Computed values

Crystal  System  Theory  Remark  Core-level Mo 3d5/2 binding energy (from the Fermi level, calibrated to one measured line) [eV]  Core-level Mo 3d5/2 binding-energy shift (relative to the substrate's own line) [eV]
bare Mo(110)  Mo atom (in MoO2; bonded to 2 O, and to 4 Mo of the surface) of the adsorbed product of the step MoO2Cl* → MoO2* + Cl* (earlier: MoO2Cl2 dissociates at its bond to Cl), coverage 0.89 per nm²  RPBE ΔSCF on r2SCAN+rVV10 geometries  its lab check passed, but had no case like this; the product may have lower forms; less sure for a transition metal in a compound  227.89  0.00